Compound, System, Functional, Remark, Initial-state In 1s binding-energy shift (relative to its element's mean in the defect-free film) [eV], Initial-state In 1s binding-energy shift (relative to the same atom without the defect) [eV]
non-crystalline In–Ga–Zn oxide with [In]:[Ga]:[Zn] = 3:1:1, "In atom (bonded to 5 O; 3.35 Å from the defect) at interstitial H (charge +1; as a hydroxyl; nearest metals In at 2.6 Å, In at 2.7 Å, Zn at 2.9 Å, In at 2.9 Å and In at 3.1 Å)", DFT (r2SCAN), "not checked against measurements; a learned potential made the glass; without the cell's charged background, about 0.2 eV higher per unit of positive charge; with the core hole its sign may differ", 0.19, 0.02
non-crystalline In–Ga–Zn oxide with [In]:[Ga]:[Zn] = 3:1:2, "In atom (bonded to 5 O; 3.95 Å from the defect) at an O vacancy (charge +2; the missing O was bonded to 3 In and 1 Zn; nearest metals Zn at 1.9 Å, In at 2.3 Å, In at 2.4 Å, In at 2.6 Å and In at 3.4 Å)", DFT (r2SCAN), "not checked against measurements; a learned potential made the glass; includes a lasting rearrangement of the glass; without the cell's charged background, about 0.2 eV higher per unit of positive charge; with the core hole its sign may differ", 0.41, -0.12
non-crystalline In–Ga–Zn oxide with [In]:[Ga]:[Zn] = 2:1:3, "In atom (bonded to 5 O; 2.85 Å from the defect) at interstitial H (charge +1; as a hydroxyl; nearest metals Zn at 2.4 Å, Zn at 2.4 Å, In at 2.7 Å, In at 2.8 Å and In at 2.8 Å)", DFT (r2SCAN), "not checked against measurements; a learned potential made the glass; without the cell's charged background, about 0.2 eV higher per unit of positive charge; with the core hole its sign may differ", 0.21, -0.10
non-crystalline In–Ga–Zn oxide with [In]:[Ga]:[Zn] = 4:1:1, "In atom (bonded to 6 O; 2.97 Å from the defect) at interstitial H (charge +1; as a hydroxyl; nearest metals In at 2.7 Å, In at 2.8 Å, In at 2.9 Å, In at 3.0 Å and In at 3.1 Å)", DFT (r2SCAN), "not checked against measurements; a learned potential made the glass; includes a lasting rearrangement of the glass; without the cell's charged background, about 0.2 eV higher per unit of positive charge; with the core hole its sign may differ", -0.02, 0.12
amorphous InGaZnO4 of low density (5.24 g/cm³), "In atom (bonded to 5 O; 3.81 Å from the defect) at an O vacancy holding one H (charge +1; as H on metal; the missing O was bonded to 2 Ga and 1 Zn; nearest metals Ga at 1.7 Å, Zn at 1.8 Å, Ga at 2.8 Å, Zn at 3.4 Å and Ga at 3.7 Å)", DFT (r2SCAN), "not checked against measurements; a learned potential made the glass; the structure isn't a minimum in HSE06; includes a lasting rearrangement of the glass; without the cell's charged background, about 0.2 eV higher per unit of positive charge; with the core hole its sign may differ", 0.46, 0.26
non-crystalline In–Ga–Zn oxide with [In]:[Ga]:[Zn] = 1:3:2, "In atom (bonded to 6 O; 2.43 Å from the defect) at an O vacancy (charge 0; the missing O was bonded to 1 In and 3 Ga; nearest metals Ga at 1.4 Å, Ga at 1.5 Å, Ga at 2.4 Å, In at 2.4 Å and Ga at 3.2 Å)", DFT (r2SCAN), not checked against measurements; a learned potential made the glass; with the core hole its sign may differ, 0.21, 0.07
non-crystalline In–Ga–Zn oxide with [In]:[Ga]:[Zn] = 1:1:4, "In atom (bonded to 5 O; 2.47 Å from the defect) at interstitial H (charge +1; as a hydroxyl; nearest metals In at 2.5 Å, Zn at 2.5 Å, Zn at 2.5 Å, Zn at 2.7 Å and In at 2.8 Å)", DFT (r2SCAN), "not checked against measurements; a learned potential made the glass; includes a lasting rearrangement of the glass; without the cell's charged background, about 0.2 eV higher per unit of positive charge; with the core hole its sign may differ", -0.06, 0.09
non-crystalline In–Ga–Zn oxide with [In]:[Ga]:[Zn] = 2:2:1, "In atom (bonded to 5 O and 1 H; to 5 O without the defect; 2.03 Å from the defect) at interstitial H (charge -1; as H on metal; nearest metals Zn at 1.6 Å, In at 2.0 Å, In at 3.3 Å, Ga at 3.4 Å and In at 3.6 Å)", DFT (r2SCAN), "not checked against measurements; a learned potential made the glass; usually not the lowest form at this charge; includes a lasting rearrangement of the glass; without the cell's charged background, about 0.2 eV higher per unit of positive charge; with the core hole its sign may differ", 0.57, 0.16
"indium gallium oxide (amorphous, 3 In per 1 Ga)", "In atom (bonded to 5 O; to 6 O without the defect; 2.57 Å from the defect) at an O vacancy (charge +2; the missing O was bonded to 4 In; nearest metals In at 2.4 Å, In at 2.5 Å, In at 2.6 Å, In at 3.1 Å and In at 3.2 Å)", DFT (r2SCAN), "not checked against measurements; a learned potential made the glass; includes a lasting rearrangement of the glass; without the cell's charged background, about 0.2 eV higher per unit of positive charge; with the core hole its sign may differ", -0.13, 0.08
amorphous In-Ga-Zn oxide (In:Ga:Zn = 4:2:3), "In atom (bonded to 6 O; 3.84 Å from the defect) at interstitial H (charge -1; as H on metal; nearest metals Zn at 1.6 Å, In at 2.1 Å, In at 2.9 Å, In at 3.0 Å and In at 3.1 Å)", DFT (r2SCAN), "not checked against measurements; a learned potential made the glass; usually not the lowest form at this charge; without the cell's charged background, about 0.2 eV higher per unit of positive charge; with the core hole its sign may differ", -0.29, -0.14
"indium zinc oxide (amorphous, 5 In per 1 Zn)", "In atom (bonded to 6 O; 2.58 Å from the defect) at interstitial H (charge -1; as a hydroxyl; nearest metals In at 2.6 Å, In at 2.7 Å, In at 2.8 Å, In at 2.9 Å and In at 2.9 Å)", DFT (r2SCAN), "not checked against measurements; a learned potential made the glass; it may ionize in a larger cell; metals trap two of the electrons, and in HSE06 such forms are almost never as stable as charge +1; includes a lasting rearrangement of the glass; without the cell's charged background, about 0.2 eV higher per unit of positive charge; with the core hole its sign may differ", 0.04, 0.03
non-crystalline In–Ga–Zn oxide with [In]:[Ga]:[Zn] = 1:1:2, "In atom (bonded to 6 O; 2.46 Å from the defect) at interstitial H (charge +1; as a hydroxyl; nearest metals In at 2.5 Å, Zn at 2.5 Å, Zn at 2.5 Å, Ga at 2.9 Å and In at 3.2 Å)", DFT (r2SCAN), "not checked against measurements; a learned potential made the glass; without the cell's charged background, about 0.2 eV higher per unit of positive charge; with the core hole its sign may differ", 0.30, 0.39